compound	system	method	remark	total electron-impact ionization cross section at 8 eV [Å²]	total electron-impact ionization cross section at 10 eV [Å²]	total electron-impact ionization cross section at 12 eV [Å²]	total electron-impact ionization cross section at 15 eV [Å²]	total electron-impact ionization cross section at 20 eV [Å²]	total electron-impact ionization cross section at 30 eV [Å²]
gaseous WCp(CO)	name: carbonyl(cyclopentadienyl)tungsten	binary-encounter-Bethe (BEB) theory on Hartree-Fock orbitals with an ωB97M-V threshold	not checked against measurements; Hartree-Fock's electronic state may differ from DFT's; a ground state's spin is unsure	0.279	0.945	2.20	4.01	7.54	12.9
gaseous TaO(OMe)2	name: dimethoxooxotantalum	binary-encounter-Bethe (BEB) theory on Hartree-Fock orbitals with an ωB97M-V threshold	not checked against measurements; Hartree-Fock's electronic state may differ from DFT's	0.0280	0.288	0.525	1.64	4.20	8.48
gaseous Ga(allyl)	name: (allyl)gallium	binary-encounter-Bethe (BEB) theory on Hartree-Fock orbitals with an ωB97M-V threshold	not checked against measurements	0.0306	0.827	1.75	2.99	5.30	8.41
gaseous Sb(OH)2	name: dihydroxoantimony	binary-encounter-Bethe (BEB) theory on Hartree-Fock orbitals with an ωB97M-V threshold	not checked against measurements	0.0135	0.343	0.669	1.41	2.94	5.23
gaseous TaF(NH2)	name: amidofluorotantalum	binary-encounter-Bethe (BEB) theory on Hartree-Fock orbitals with an ωB97M-V threshold	not checked against measurements; Hartree-Fock's electronic state may differ from DFT's; a ground state's spin is unsure	0.0765	0.695	1.40	2.46	4.09	6.37
gaseous SiCl2(NEtMe)	name: dichloro(ethylmethylamido)silicon	binary-encounter-Bethe (BEB) theory on Hartree-Fock orbitals with an ωB97M-V threshold	not checked against measurements	0.0494	0.327	0.722	2.24	6.43	12.6
gaseous P(NH2)	name: amidophosphorus	binary-encounter-Bethe (BEB) theory on Hartree-Fock orbitals with an ωB97M-V threshold	not checked against measurements; a ground state's spin is unsure	0.0523	0.376	0.861	1.75	3.09	4.92
gaseous Zr(NEtMe)4	name: tetrakis(ethylmethylamido)zirconium (TEMAZ)	binary-encounter-Bethe (BEB) theory on Hartree-Fock orbitals with an ωB97M-V threshold	not checked against measurements; Hartree-Fock's electronic state may differ from DFT's	0.288	1.41	2.85	6.53	16.1	30.7
gaseous ScH	name: scandium monohydride	binary-encounter-Bethe (BEB) theory on Hartree-Fock orbitals with an ωB97M-V threshold	not checked against measurements; its ionization threshold is unsure; Hartree-Fock's electronic state may differ from DFT's; a ground state's spin is unsure; spin-contaminated	0.758	1.55	2.50	3.63	4.78	5.66
gaseous AlMe(NH2)	name: amido(methyl)aluminium	binary-encounter-Bethe (BEB) theory on Hartree-Fock orbitals with an ωB97M-V threshold	not checked against measurements	0.202	0.663	1.21	2.28	4.35	6.99
gaseous Co(CO)(NO)(PH3)	name: carbonyl(nitrosyl)(phosphine)cobalt	binary-encounter-Bethe (BEB) theory on Hartree-Fock orbitals with an ωB97M-V threshold	not checked against measurements; its ionization threshold is unsure; Hartree-Fock's electronic state may differ from DFT's; spin-contaminated	0.0910	0.334	0.696	1.37	3.27	6.86
gaseous ZrI	name: zirconium monoiodide	binary-encounter-Bethe (BEB) theory on Hartree-Fock orbitals with an ωB97M-V threshold	not checked against measurements; Hartree-Fock's electronic state may differ from DFT's; a ground state's spin is unsure	0.508	1.51	3.32	5.80	8.51	11.0
gaseous Ga(Me-amd)	name: (N,N'-dimethylacetamidinato)gallium	binary-encounter-Bethe (BEB) theory on Hartree-Fock orbitals with an ωB97M-V threshold	not checked against measurements	0.0926	0.866	1.68	3.20	6.60	11.8
gaseous InH2(NEtMe)	name: (ethylmethylamido)dihydridoindium	binary-encounter-Bethe (BEB) theory on Hartree-Fock orbitals with an ωB97M-V threshold	not checked against measurements	0.0407	0.466	1.04	2.51	5.79	10.5
gaseous Nb(OMe)2	name: dimethoxoniobium	binary-encounter-Bethe (BEB) theory on Hartree-Fock orbitals with an ωB97M-V threshold	not checked against measurements; Hartree-Fock's electronic state may differ from DFT's	0.300	0.839	1.49	2.98	5.65	9.65
gaseous Al(OMe)2	name: dimethoxoaluminium	binary-encounter-Bethe (BEB) theory on Hartree-Fock orbitals with an ωB97M-V threshold	not checked against measurements	0.00612	0.339	0.655	1.71	3.89	7.42
gaseous HfCpCl	name: chloro(cyclopentadienyl)hafnium	binary-encounter-Bethe (BEB) theory on Hartree-Fock orbitals with an ωB97M-V threshold	not checked against measurements; Hartree-Fock's electronic state may differ from DFT's; a ground state's spin is unsure; spin-contaminated	0.487	1.35	2.60	4.93	8.93	14.3
gaseous InMe(NHtBu)	name: (tert-butylamido)(methyl)indium	binary-encounter-Bethe (BEB) theory on Hartree-Fock orbitals with an ωB97M-V threshold	not checked against measurements	0.198	0.682	1.43	3.14	7.47	13.6
gaseous SnMe2(iPr)	name: isopropyldimethyltin	binary-encounter-Bethe (BEB) theory on Hartree-Fock orbitals with an ωB97M-V threshold	not checked against measurements	0.218	0.708	1.59	3.22	7.55	13.4
gaseous FeCpCl(CO)	name: carbonylchloro(cyclopentadienyl)iron	binary-encounter-Bethe (BEB) theory on Hartree-Fock orbitals with an ωB97M-V threshold	not checked against measurements; Hartree-Fock's electronic state may differ from DFT's; a ground state's spin is unsure	0.00666	0.259	1.09	2.83	6.23	11.8
gaseous ScF	name: scandium monofluoride	binary-encounter-Bethe (BEB) theory on Hartree-Fock orbitals with an ωB97M-V threshold	not checked against measurements; its ionization threshold is unsure; Hartree-Fock's electronic state may differ from DFT's; spin-contaminated	0.619	1.39	2.00	2.62	3.52	4.49
gaseous Ir(CO)(NH3)	name: ammine(carbonyl)iridium	binary-encounter-Bethe (BEB) theory on Hartree-Fock orbitals with an ωB97M-V threshold	not checked against measurements; Hartree-Fock's electronic state may differ from DFT's	0.0766	0.688	1.78	3.29	5.63	9.17
gaseous SnMe3	name: trimethyltin	binary-encounter-Bethe (BEB) theory on Hartree-Fock orbitals with an ωB97M-V threshold	not checked against measurements	0.176	0.612	1.37	2.61	5.89	10.1
gaseous BH(AsH3)	name: (arsine)hydridoboron	binary-encounter-Bethe (BEB) theory on Hartree-Fock orbitals with an ωB97M-V threshold	not checked against measurements; a ground state's spin is unsure; a species has a lower, rearranged form	0.236	0.839	1.43	2.33	4.22	6.54